Simulation summary

BaRu₂Xe₅F₂₂ in Fmmm, #69 | r2SCAN meta-GGA | number of 5p electrons per barium atom in filled states 6.0 | barium 5p band centre (filled states only, valence band top at zero) -9.71 eV | number of 4d electrons per ruthenium atom in filled states 5.2 | ruthenium 4d band centre (filled states only, valence band top at zero) -4.24 eV | number of 5p electrons per xenon atom in filled states 4.6 | xenon 5p band centre (filled states only, valence band top at zero) -2.53 eV
RbZnInI₄ in P2₁/m, #11 | r²SCAN+rVV10 | number of 4p electrons per rubidium atom in filled states 6.0 | rubidium 4p band centre (filled states only, valence band top at zero) -10.23 eV | number of 3d electrons per zinc atom in filled states 10 | zinc 3d band centre (filled states only, valence band top at zero) -6.29 eV | number of 5s electrons per indium atom in filled states 2.0 | indium 5s band centre (filled states only, valence band top at zero) -2.46 eV
Ba₂CuZn₂ in C2/m, #12 | r2SCAN meta-GGA | number of 5p electrons per barium atom in filled states 6.0 | Ba 5p-band center vs. E_F (occupied states) -14.15 eV | number of 3d electrons per copper atom in filled states 9.9 | Cu 3d-band center vs. E_F (occupied states) -2.96 eV | number of 3d electrons per zinc atom in filled states 10 | Zn 3d-band center vs. E_F (occupied states) -7.42 eV
YCuSn₂ in P4/nmm, #129 | r2SCAN meta-GGA | number of 5p electrons per tin atom in filled states 2.8 | Sn 5p-band center vs. E_F (occupied states) -2.58 eV